SCAN0 predicts that S1 Sb4 Se1 Te4 [Pm, No. 6] (remark: doubtful: it includes the strain energy of another functional's geometry) has an energy of mixing from Sb2SeTe2 and Sb2STe2 in the P2/m structure of -0.601 meV/atom.